Sr2HfRuO6 (space group P4/mbm), biaxial ε∥ = +2%, (001) plane by r2SCAN meta-GGA => density of states within about 0.4 eV of the Fermi energy 0.420 states/eV per atom, strain-induced change in total energy 10.21 meV per atom, direction-averaged in-plane stress σ$_{ip}$ (positive for tension) 6.274 GPa
Hf$_2$Ti$_5$IrSi$_8$ (space group Pm), +1.2% equibiaxial strain in (010) by DFT (PBEsol) => density of states within about 0.4 eV of the Fermi energy 0.486 states/eV per atom, strain-induced change in total energy 3.500 meV per atom, direction-averaged in-plane stress σ$_{ip}$ (positive for tension) 3.062 GPa
Ge8Si7C (space group Cm), -0.8% uniaxial strain along [001] by DFT (PBE) => density of states within about 0.4 eV of the Fermi energy 0.075 states/eV per atom
delta3-MoN, shear strain of +2.25% between the [0001] and [1$\bar{1}$00] directions by DFT (PBEsol) => density of states within about 0.4 eV of the Fermi energy 0.403 states/eV per atom, strain-induced change in total energy 4.594 meV per atom, shearing stress (τ) 6.591 GPa
Pd$_3$P (space group I$\bar{4}$) by DFT (PBE) => density of states within about 0.4 eV of the Fermi energy 0.408 states/eV per atom
NbW3S8 (space group P-6m2) by PBE+D3(BJ) (remark: doubtful: the average over energy may be far from the value at the Fermi level itself, and can even change the other way) => density of states within about 0.4 eV of the Fermi energy 0.188 states/eV per atom
CdMnPI (space group Cm), +1% equibiaxial strain in (001) by optB86b-vdW => density of states within about 0.4 eV of the Fermi energy 0.419 states/eV per atom, maximum site-projected spin moment 3.230 μB
Zr$_2$NbN$_3$ (space group Fmmm) by TPSS => density of states within about 0.4 eV of the Fermi energy 0.403 states/eV per atom
W$_3$SnS$_6$Se$_2$ (space group Pm), +2% equibiaxial strain in (001) by GFN1-xTB (tight binding) => density of states within about 0.4 eV of the Fermi energy 0.176 states/eV per atom
Ag4Ga7Al (space group Amm2) by WC => density of states within about 0.4 eV of the Fermi energy 0.326 states/eV per atom
TaTi3Si8 (space group Pmm2) by SCAN => density of states within about 0.4 eV of the Fermi energy 0.304 states/eV per atom
ordered PtS$_{0.75}$Se$_{1.25}$ (space group P3m1), shear strain of +3% between the [0001] and [1$\bar{1}$00] directions by optB88-vdW => density of states within about 0.4 eV of the Fermi energy 0.180 states/eV per atom, strain-induced change in total energy 1.292 meV per atom, shearing stress (τ) 0.636 GPa
CoH3 (space group R-3c) by DFT (PBE) => density of states within about 0.4 eV of the Fermi energy 0.233 states/eV per atom
TiSn$_3$S$_8$ (space group Cmmm), at 1.5 gigapascals by optB88-vdW => density of states within about 0.4 eV of the Fermi energy 0.436 states/eV per atom
W2V2SeTe7 (space group P3m1) by DFT (PBEsol) => density of states within about 0.4 eV of the Fermi energy 0.335 states/eV per atom, spin polarisation near the Fermi level -18.28 %, maximum site-projected spin moment 0.810 μB
Cr$_3$Se$_4$ (space group C2/m), FM by DFT (PBEsol) => density of states within about 0.4 eV of the Fermi energy 0.467 states/eV per atom, spin polarisation near the Fermi level 30.14 %, maximum site-projected spin moment 2.929 μB; vs measured: Cr3Se4 (C2/m): ordered moment 4 μB (for Cr, 4.2 K, Cr I site)
WNb$_3$Se$_7$Te (space group P3m1), +0.75% equibiaxial strain in (0001) by r2SCAN+D3(BJ) (remark: doubtful) => density of states within about 0.4 eV of the Fermi energy 0.551 states/eV per atom
Sr$_3$FeTeO$_7$ (space group I4mm) by DFT (PBE) (remark: doubtful) => density of states within about 0.4 eV of the Fermi energy 0.204 states/eV per atom, spin polarisation near the Fermi level -39.17 %
TaWCrC (space group P$\bar{3}$m1), P$\bar{3}$m1 atomic arrangement with 0% mixed pairs by WC => density of states within about 0.4 eV of the Fermi energy 0.786 states/eV per atom
TiMo$_3$S$_8$ (space group P$\bar{6}$m2) by DFT (PBE) => density of states within about 0.4 eV of the Fermi energy 0.126 states/eV per atom
MnCoNi$_2$ (space group Pmmm), under uniaxial strain of -3.6% in the [100] direction, other dimensions fixed by WC => density of states within about 0.4 eV of the Fermi energy 1.251 states/eV per atom, maximum site-projected spin moment 2.596 μB
ZrNb$_5$N$_6$ (space group Cmmm), at 12 gigapascals by r2SCAN meta-GGA => density of states within about 0.4 eV of the Fermi energy 0.413 states/eV per atom
Fe$_3$Co$_4$Ni$_2$Si$_3$ (space group P$\bar{3}$m1), +2% equibiaxial strain in (0001) by r2SCAN+rVV10 => density of states within about 0.4 eV of the Fermi energy 0.449 states/eV per atom, spin polarisation near the Fermi level -31.78 %, maximum site-projected spin moment 3.113 μB
Ti2Ni (space group Fd-3m) by DFT (PBEsol) => density of states within about 0.4 eV of the Fermi energy 1.464 states/eV per atom